DFT (r2SCAN) predicts that NiPd$_3$ [I4/mmm, #139] has an optical dielectric constant (real part, 633 nm) of -17 and an optical dielectric constant (imaginary part, 633 nm) of 18.